At the PBEsol level, Al$_{3}$CoRu$_{2}$ (P4/mmm) shows an electronic DOS in a window of about ±0.2 eV centered on the Fermi energy of 0.675 states/eV per atom, a G$_{Hill}$ of 115.8 GPa, a Young's modulus (Voigt–Reuss–Hill average) of 293.2 GPa, an elastic constant C$_{11}$ of 325.1 GPa, an elastic constant C$_{12}$ of 145.7 GPa and an elastic constant C$_{13}$ of 149.2 GPa.
According to HSE06, Ag$_{2}$LaMg$_{2}$ (I4/mmm) has an electronic DOS in a window of about ±0.2 eV centered on the Fermi energy of 0.592 states/eV per atom.
According to r²SCAN+D3(BJ), NbTaHfC$_{3}$ (Imm2) (-1.5% strain along [100], no Poisson relaxation) has an electronic DOS in a window of about ±0.2 eV centered on the Fermi energy of 0.281 states/eV per atom.
According to vdW-DF3-opt2, ZnCuTi$_{4}$ (P4/mmm) has an electronic DOS in a window of about ±0.2 eV centered on the Fermi energy of 0.914 states/eV per atom.